First-principles data

1. θ-CuGa$_2$ (P4/mmm): DFT (r2SCAN) cell length a 2.816 Å, cell length c 5.742 Å; vs experiment: a = 2.83, c = 5.84 Å (tetragonal, cell with 3 atoms)
2. the gas-phase reaction Ti(nPr)(OMe)3 → TiH(OMe)3 + propene: r²SCAN-D4//PBE0-D3(BJ) (remark: not checked against measurements) reaction enthalpy change, ΔH$_{rxn}$ (298 K) 119.6 kJ mol⁻¹
3. Al-terminated CsCl-type NiAl(100) with an ordered adlayer of one O atom per primitive surface cell, (1×1) surface cell: r²SCAN + Boltzmann transport (remark: this method missed its lab check on pure metals; the layer's order was imposed; the layer has no moiré or disorder to scatter from) drift-momentum loss fraction 1 − p on electron scattering (specular = 0) 0.340, dρ/d(1/t) per surface in the thick-film limit 3.87 μΩ cm nm
4. a-In–Ga–Zn–O with cation ratio In:Ga:Zn = 3:2:1, O atom (bonded to 2 In, 1 Ga and 1 Zn at 1.87 to 2.27 Å), quenched sample no. 2, free of defects: HSE06 on r²SCAN geometries (remark: such values missed their lab check; a learned potential made the glass) ¹⁷O quadrupolar coupling constant C_Q -1.67 MHz
5. β-Si$_3$N$_4$(0001) surface with 6.0 NH$_2$ and 6.0 NH groups per nm², etch step (*N)2(*NH)Si(NH2) + H2O(g) → (*N)2Si(NH2)(OH)···*NH2 (H2O adding across the Si-N back bond (to *NH)), surface area of 1.50 nm² per cell: r²SCAN+rVV10 zero-point energy contribution to the activation energy from the adsorbed state -0.08 eV, ZPE(TS) − ZPE(separated reactants) 0.01 eV, ΔZPE of adsorption before reaction 0.09 eV, change in zero-point energy from the separated reactants to the product 0.17 eV
6. the gas-phase dissociative electron attachment e⁻ + ZrCl2Br2 → ZrClBr2 + Cl⁻: PBE0-D3(BJ)//ωB97X-D3(BJ) (remark: not checked against measurements) E$_{th}$ (thermochemical, 0 K) 1.33 eV
7. AlCl₃ on unpassivated, bare Co(0001), associative (non-dissociative) adsorption at 1.19 nm⁻²: vdW-DF2 (remark: the same calculation in r2SCAN+rVV10 missed its lab check; counts from the monomer, though the vapour can be largely dimers; at best metastable, as a reacted form is lower in r2SCAN+rVV10) adsorption energy (negative if bound) -0.99 eV
8. clean W(110), MoCl5 adsorbed on a full inhibitor layer of (dimethylamino)trimethylsilane (bound by SiMe3(NMe2) → SiC5H14N* + ½ H2; 2.0 per nm²), A = 1.48 nm² per cell: transition-state theory on r²SCAN+rVV10 (remark: not checked against measurements; the inhibitors move aside, over an unknown barrier; with estimated vibrations) Arrhenius E$_a$ for molecular desorption at 400 °C 5.75 eV, log10 of the frequency factor for molecular desorption in s⁻¹ at 400 °C 18.7, log10 of the rate coefficient for molecular desorption in s⁻¹ at 250 °C -36.8, log10 of the rate coefficient for molecular desorption in s⁻¹ at 400 °C -24.4, log10 of the rate coefficient for molecular desorption in s⁻¹ at 550 °C -16.6